Calculated properties

According to r²SCAN, a free-standing 2D crystal of HfTiSnS6 (Cm, no. 8) (layer count 3) has a hole mass (harmonic mean over directions) of 0.487 m_e.
At the PET-MAD-S 1.6 (machine-learned potential) level, a neutral vacant Sb site (site 4 of 4) in InGa6As3Sb4 (Imm2, no. 44) (28-site supercell, all Δμ = 0 relative to the elemental phases) shows a formation energy of 3.1 eV.